{"formula": "BaRhSbO6", "sg": "P312, trigonal", "xc": "r2SCAN and HSE06", "ion-clamped dielectric constant": 4.67, "ionic dielectric constant": 7.92, "index of refraction (n)": 2.16, "birefringence Δn": 0.441, "reflectivity below the band gap": 0.135, "electronic polarizability αe [Å³ per formula unit]": 18.2}